Compound; Space group; Case; Theory; Remark; Result
trigonal CdMgSSe; P3m1, no. 156; ε_[1-100] = +0.5%, uniaxial; CHGNet 0.3.0 (machine-learned potential); -; average volume per atom 27 Å3/atom
orthorhombic BAl3PSbAs2; Amm2, no. 38; -; PET-OMat-S (machine-learned potential); -; frequency of the lowest Γ-point optical mode (negative values denote imaginary frequencies) 81.07 cm-1
As4Se4BrClI2; -; sheet, +2.25% uniaxial strain along a shortest lattice vector; GGA-PBE; -; IP 5.4 eV
tetragonal BaSe3 (barium triselenide); P-421m, no. 113; ε_[100] = +1.5%, uniaxial; GGA-PBEsol; without LO-TO splitting; maximum zone-center phonon frequency (no LO-TO splitting) 243 cm-1
trigonal Sc2Te2ClI; P3m1, no. 156; -; PBE+D3(BJ); -; "elastic constant C13 10.90 GPa; elastic constant C33 30.06 GPa; elastic constant C44 9.76 GPa; Poisson's ratio (Voigt–Reuss–Hill average) 0.240"
SnPt4Se10; -; two-dimensional crystal, +3% in-plane biaxial strain; GGA-PBEsol; -; electron affinity 4.5 eV
Ba3HfSn2S9; Cmmm; on the lattice of Pb3HfSn2S9; GGA-PBEsol; -; theoretical band-gap energy 0.0 eV
SrLaFe2O6; R32; -; PBEsol+U; -; "average DOS within approximately ±0.2 eV of the Fermi level 0.103 states/eV per atom; spin polarization near EF 94.28 %; maximum atom-resolved spin moment 3.628 Bohr magnetons"